| Compound | Space group | Case | Theory | Remark | Harmonic mean of the directional hole effective masses [mₑ] |
|---|---|---|---|---|---|
| CaC4O4 | I41/amd | uniaxial ε_[100] = +1.6%, ε⊥ = 0 | DFT-r2SCAN | doubtful | 3.447 |